Computed values

r2SCAN+D3(BJ)-ATM gives Ta₃NaRb₂O₉ (space group P3̄m1, trigonal) a lowest optical phonon frequency at Γ (imaginary shown as negative) of -81.66 cm^-1, an ε∞ (isotropic average) of 4.987, a long-wavelength refractive index n∞ averaged over polarisation directions of 2.233 and a ne − no of -0.004. DFT-HSE06 predicts that H-phase AlTi₂N (+1% [11̄00] uniaxial strain) has a lowest optical phonon frequency at Γ (imaginary shown as negative) of 110.3 cm^-1. MACE-MPA-0 (machine-learned potential) gives Cu₃N (space group P6₃22, hexagonal) a lowest optical phonon frequency at Γ (imaginary shown as negative) of 78.43 cm^-1. DFT-HSE06 predicts that Cd₃MgS₄ (space group R3m, rhombohedral) has a lowest optical phonon frequency at Γ (imaginary shown as negative) of 36.43 cm^-1. DFT-HSE06 predicts that Mg2Cd2HgSeTe4 (space group Cm) (-2% biaxial strain in the (010) plane) has a lowest optical phonon frequency at Γ (imaginary shown as negative) of 22.06 cm^-1. DFT-r2SCAN predicts that 4H-Ag (space group P63/mmc) (+1% biaxial strain in the (0001) plane) has a lowest optical phonon frequency at Γ (imaginary shown as negative) of 51.25 cm^-1. DFT-PBEsol predicts that Cd₂AgCuBa₂S₅ (space group Cm, monoclinic) (under biaxial strain of +2.25% in the (001) plane, other dimensions fixed) has a lowest optical phonon frequency at Γ (imaginary shown as negative) of 36.97 cm^-1. DFT-PBEsol gives Ag₂BaSe₂ (space group P3̄m1, trigonal) a lowest optical phonon frequency at Γ (imaginary shown as negative) of 39.47 cm^-1. DFT-PBEsol predicts that CaC₂N₂Se₂ (space group C2/c, monoclinic) (+1.2% [010] uniaxial strain) has a lowest optical phonon frequency at Γ (imaginary shown as negative) of 38.96 cm^-1. MACE-MPA-0+D3(BJ) (machine-learned potential) gives Ba₂NaSbO (space group P4/mmm, tetragonal) a lowest optical phonon frequency at Γ (imaginary shown as negative) of 40.41 cm^-1. HSEsol gives AuTa₂Si (space group P4/mmm, tetragonal) a lowest optical phonon frequency at Γ (imaginary shown as negative) of 96.20 cm^-1. DFT-r2SCAN gives Cd₃BeTe₄ (space group Amm2, orthorhombic) a lowest optical phonon frequency at Γ (imaginary shown as negative) of 26.47 cm^-1, an ε∞ (isotropic average) of 7.413 and a long-wavelength refractive index n∞ averaged over polarisation directions of 2.723.